Computed values

formula; symmetry; case; functional; remark; result
InSb (F-43m) with Zn on 6.25% of the In sites (9.0×10²⁰ cm⁻³); -; periodic array of neutral dopants, at the undoped r2SCAN+rVV10 lattice, no spin-orbit coupling; r²SCAN; the same calculation in HSE06 missed its lab check; "band-filling shift of the absorption edge for as many holes in the rigid bands of the dopant-free host 0.615 eV; optical effective mass of the undoped host at the same hole concentration in the rigid-band approximation 0.400 mₑ; unscreened plasma energy of the undoped host in the rigid-band approximation at the same hole concentration 1.76 eV"
a-Ga-Zn-O (cation ratio Ga:Zn = 2:1); -; "Ga atom (bonded to 4 O; 3.52 Å from the defect) at an O vacancy (charge 0; the missing O was bonded to 2 Ga and 1 Zn; nearest metals Ga at 1.4 Å, Ga at 1.7 Å, Zn at 2.3 Å, Ga at 3.1 Å and Ga at 3.1 Å)"; HSE06 on r2SCAN geometries; "such values missed their lab check; a learned potential made the glass"; ⁷¹Ga C_Q 26.1 MHz
a-In–Ga–Zn–O with cation ratio In:Ga:Zn = 10:1:1; -; O atom (bonded to 3 In and 1 Ga at 2.01 to 2.38 Å), defect-free, quenched sample 7; LAK on r2SCAN geometries; "such values missed their lab check; a learned potential made the glass"; ¹⁷O quadrupolar coupling constant C_Q -2.55 MHz
Ta in place of one Ru atom in the top plane of the Ru(10-11) surface; -; -; BEEF-vdW on rescaled rev-vdW-DF2 geometries; the same calculation in rev-vdW-DF2 missed its lab check on pure metals; "E_f(Ta_Ru) with respect to solid Ta and Ru -0.79 eV; E_seg (vs. equivalent site 4.4 Å deep, negative when this site is preferred) 0.01 eV"
OH-terminated α-cristobalite SiO2(101), 4.9 single SiOH/nm²; -; "reaction O-MoCl4* + H2O2 → O-MoCl3(OOH)* + HCl (co-reactant's ligand exchange; following O-H* + MoCl5 → O-MoCl4* + HCl; the grafted Mo is bonded to one O of the surface), 1.63 nm² cell"; RPBE//r2SCAN+rVV10; "not checked against measurements; other bonds change too"; "overall reaction energy, from separated reactants to separated products 0.08 eV; reaction energy from separated reactants to adsorbed products, before desorption 0.34 eV; ΔE_des of the gaseous product -0.26 eV"
fluorinated monoclinic HfO2(001), with 7.6 bridging F per nm², after replacing 1.9 O per nm² by 2 F each; -; reaction O(surface) + 2 HF(g) → 2 F(surface) + H2O(g), 1.05 nm² cell; rev-vdW-DF2//r2SCAN+rVV10; "not checked against measurements; a rebuilt layer, which a real surface needn't reach; the starting surface has a lower form"; "ΔEr averaged over coverage from 0 to this value -1.70 eV; incremental reaction energy, averaged from 0.9 per nm² up to this coverage -1.64 eV"
diamond(111), with one H on each top C atom, after replacing 13.7 H per nm² by F; -; removal of one surface atom as CF4(g), 0.88 nm² cell; HSE06//r2SCAN+rVV10; "not checked against measurements; an upper bound"; minimum removal energy over the sites sampled, any ligands coming from the surface 7.42 eV
HZO (HfZrO4); Pc; complex of a silicon atom occupying a hafnium lattice site and a magnesium atom occupying a hafnium lattice site, polar orthorhombic phase, Hf and Zr in alternate (001) planes, charge -1, spin 1/2, about C1 symmetry, nucleus: Mg with 6 O at 2.02 to 2.42 Å, part of the defect, 5.24 Å from the atom with the most spin; PBEsol on HSE06 geometries; this charge is never the stable one; "magnesium-25 quadrupole coupling constant eQV_zz/h 4.72 MHz; integrated spin magnetization in the atom's Voronoi volume 0.000 electrons"
beta-silicon nitride; -; complex of a carbon atom occupying a nitrogen lattice site and a boron atom occupying a silicon lattice site, on the N site with 3 Si neighbours at a mean 1.74 Å, net spin 1 μB at charge -1 and 0 μB at charge -2, in a metastable form at charge -1; DD-r2SCAN; "the pair isn't bound at some charges; such values missed their lab check"; "FWHM at 0 K of the luminescence from electron capture by a centre of charge -1 0.63 eV; luminescence band width at 0 K for capture of a hole by the defect with charge -2 0.65 eV"
gallium nitride (GaN); -; tungsten atom occupying a gallium lattice site, charge +1, 2 unpaired electrons, no free-carrier scattering, 1e20 defects/cm³, averaged over directions; HSE06 (partly with r2SCAN force constants) + T-matrix and Boltzmann transport; "the same calculation in r2SCAN missed its lab check on dopants that give free carriers; the defect's scattering is probably a little low; leaves out scattering by the defect's spin or reorientation; from a small supercell, whose images affect the defect strongly"; "lattice thermal conductivity reduction at 300 K 60 %; increase in thermal resistivity at 300 K 6.2 m K/kW"
reaction Ir(MeCp)(cod)* → Ir(cyclo[CCH2CH2CHCHCH2CH2CH])(MeCp)* + H* on Ir(111) precovered with 3.7 N per nm²; -; 1.61 nm² cell, cod: 1,5-cyclooctadiene; rev-vdW-DF2; "this method missed its lab check on clean surfaces' barriers; any barrier to entering the layer is left out"; transition-state energy relative to the gas-phase reactant -0.68 eV
bare InP(110); -; "F atom (bonded to In of the surface; one of 2 alike) of reacted SF6 (split into F3S (with no bond to the surface), 2 × F (on In) and F (on P)), coverage 0.68 per nm²"; r2SCAN ΔSCF on r2SCAN+rVV10 geometries; "its lab check passed, but had no case like this; other products may be lower"; F 1s core ionization energy (relative to the vacuum level of the surface with no adsorbate, calibrated using one experimental peak) 688.97 eV